Simulation summary

Compound  Space group  Functional  Formation energy [eV per atom]
PbCu₁₆Be₇Ge₇SiSe₃₂  P4̄2m, no. 111  PBEsol  -0.32
Pr₂MgPdO₆  P2₁/c, no. 14  r²SCAN  -2.67
Sr₅Pt₂Zn₅  C2/m, no. 12  r²SCAN  -0.47
KNaNi₂Rh₂AlSi₃  P4mm, no. 99  r2SCAN+rVV10  -0.39
Na6Zn3(AsO4)4  I-43d  r²SCAN  -1.74
Na₃Mo₈N₁₂  C2/m, no. 12  r²SCAN  -0.59
ZnIn₂TiO₆  Ibca, no. 73  HSE06  -2.00
ZnAl₂ZrN₄  Pc, no. 7  r²SCAN  -1.32
Mg₃ZnO₄  R3̄m, no. 166  HSE06  -2.45
Hg₈Cd₇PdO₁₆  P2₁/c, no. 14  HSEsol  -0.66
Ca₃PtO₆  R3̄, no. 148  r²SCAN  -2.15
calcium pyroarsenate (Ca₂As₂O₇)  Pnma, no. 62  r²SCAN  -2.26
chalcopyrite silver aluminium sulfide  -  r²SCAN  -0.92
K2Mg2(SO4)3  P213  r²SCAN  -2.12
LiNi₃Sn₂  Pnnm, no. 58  r²SCAN  -0.21
BiSbTe₃  P3m1, no. 156  r2SCAN+rVV10  -0.19
ScZrC  Imma  r²SCAN  -0.64
LiZn₂BO₄  Pc, no. 7  r²SCAN  -2.07
Y₂AlSi  P2₁/m, no. 11  PBEsol  -0.71
Ba₂₆MgO₂₇  Fm3̄m, no. 225  r2SCAN0  -2.71
Fe5Pd  Cmmm  r²SCAN  -0.02
Ni₆Ag₃Zn₂In₁₃  P3m1, no. 156  r²SCAN  -0.13
Hf3InPbB4  P3m1  r²SCAN  -0.73
LaCu₃O₄  Pm3̄n, no. 223  r²SCAN  -1.58